Calculated properties

Sc2NS (P63/mmc) by GGA-PBEsol → V/N 13.9 Å3/atom
SnBa5S6 (No. 12), neutral Ba self-interstitial (Ba_i), 36-atom cell by HSE → max. displacement of host atoms 4.296 Å
MgRhCo2C (Pmmm), Li substituting for Mg, 1 in 6 by r²SCAN → DOS within ~0.4 eV of E_F 0.548 states/eV per atom, electron spin polarization in an energy window around E_F -18.95 %, net μ_spin per cell 12.09 Bohr magnetons, maximum site-projected spin moment 1.229 Bohr magnetons
Al4Co4NbTaTi2 (No. 8) by r²SCAN → computed bandgap energy 0.00 eV
Cu3SbS4 (No. 31), Zn-on-Cu substitution (ZnCu) (site 1 of 2), 1 in 12 by r²SCAN → a 7.600 Å, b 6.565 Å, c-axis lattice parameter 6.291 Å, ⟨d⟩ from the doped site to its 4 NNs 2.344 Å, volumetric strain based on volume per atom 1.366 %
Sr2AlNbO6 (Fm-3m), Ge substituting for Al, 1 in 4 by HSE (remark: doubtful: it includes the strain energy of another functional's geometry) → energy of substitution 5.90 eV
CuMgBaAs2 (No. 119), neutral vacancy on the Cu sublattice (VCu), 25-atom cell, from the pure elements by GGA-PBEsol → formation energy E_f 0.99 eV
(100) Nb5Ti surface (No. 65), 6.9 Å film by r2SCAN+SOC (remark: doubtful: it includes the strain energy of another functional's geometry) → surface energy γ 2.15 J m⁻²
Pd6TiSc (No. 123) by r²SCAN → a 3.937 Å, c-axis lattice parameter 7.879 Å, crystal density 9.942 g/cc, average distance from each atom to its closest neighbor 2.750 Å, average nearest-neighbor distance around Pd (CN = 12) 2.785 Å
RuIr2TaSi2 (No. 107) by r²SCAN (remark: doubtful: the average over energy may be far from the value at the Fermi level itself, and can even change the other way) → DOS within ~0.4 eV of E_F 0.252 states/eV per atom
ZnRhTi (No. 63) by r²SCAN → a 4.191 Å, b 8.474 Å, c-axis lattice parameter 5.037 Å, crystal density 8.027 g/cc, average distance from each atom to its closest neighbor 2.574 Å, average nearest-neighbor distance around Zn (CN = 12) 2.758 Å
NbSi2 (No. 151), Ti-on-Nb substitution (TiNb), 1 in 9 by r²SCAN → a 4.788 Å, c-axis lattice parameter 6.577 Å, ⟨d⟩ from the doped site to its 10 NNs 2.686 Å, volumetric strain based on volume per atom -0.415 %